DFT results

BEEF-vdW gives a neutral missing iron atom in L21 GaFe₂Ti (32-atom cell) (remark: doubtful) a net spin magnetisation per cell of 7.13 Bohr magnetons.

HSE06 predicts that a neutral O vacancy (next to 2 Ru) in Ba4TaRu3O12 (R-3m) (40-atom cell) has a net spin magnetisation per cell of 6 Bohr magnetons and a maximum atom-resolved spin moment of 1.412 Bohr magnetons.

PBEsol gives a neutral missing lanthanum atom (site 2 of 2) in ZrHfLa₂O₇ (Imma) (44-atom cell) (remark: doubtful: the moment doesn't fit the electron count, so bands are partly filled on this k-mesh) a net spin magnetisation per cell of 2.873 Bohr magnetons and a maximum atom-resolved spin moment of 0.209 Bohr magnetons.

HSE06 predicts that zinc at the indium position (site 1 of 4) in AlIn₂P₂As (P3m1) (1 in 16) (remark: doubtful) has a net spin magnetisation per cell of 0.000 Bohr magnetons and a maximum atom-resolved spin moment of 0.000 Bohr magnetons.